DFT results

r2SCAN+D3(BJ) run on C6N4 [P21/c], +0.8% biaxial strain in the (010) plane finished: V/N = 15.0 Å³ per atom